DFT results

Crystal & Space group & Method & m_e* [mₑ] \\
\hline
CH3O4PZn & No. 148 & r2SCAN+rVV10 & 1.10 \\
KMnCrCl5 & No. 15 & r2SCAN+U+rVV10 & 3.50 \\
RbCuTiS3 & No. 11 & r2SCAN meta-GGA & 1.30 \\
Sr3CoTaO7 & No. 41 & r2SCAN+U & 0.58 \\
(NH4)2PdCl6 & P21/c & r2SCAN+rVV10 & 0.76 \\
KEuCuH4 & No. 11 & r2SCAN meta-GGA & 0.72 \\
Tl2LaBiSe4 & P2/m & r2SCAN+rVV10 & 0.22 \\
La11Mn3C18 & R-3 & r2SCAN meta-GGA & 1.50 \\
C8H11Cl2N3O4 & No. 2 & r2SCAN+rVV10 & 2.70 \\
Ba2AlUO6 & No. 225 & r2SCAN+U & 4.70 \\
RbMg4BiSb2 & No. 123 & r2SCAN+rVV10 & 0.39 \\
Cs4U(SCN)8 & No. 85 & r2SCAN+rVV10 & 22.00 \\
PbInCl3 & No. 148 & r2SCAN+rVV10 & 1.40 \\
RbBaGaF6 & No. 163 & r2SCAN meta-GGA & 0.53 \\
C8H9NO6 & No. 7 & r2SCAN+rVV10 & 2.80 \\
Tb2NpN4 & No. 55 & r2SCAN meta-GGA & 1.30 \\
Cs2CuF5 & P4/mmm & r2SCAN meta-GGA & 3.10 \\
GeO2N & No. 10 & r2SCAN+rVV10 & 0.62 \\
NaWF6 & No. 12 & r2SCAN+U & 24.00 \\
Cs6PbF8 & No. 148 & r2SCAN meta-GGA & 1.40 \\
Rb2MnSnO4 & No. 82 & r2SCAN+U & 0.41 \\
Rb2PdSe2 & Immm & r2SCAN+rVV10 & 0.71 \\
C10H18CdO9 & C2/c & r2SCAN+rVV10 & 2.60 \\
LiCoInF6 & No. 102 & r2SCAN+U & 0.60 \\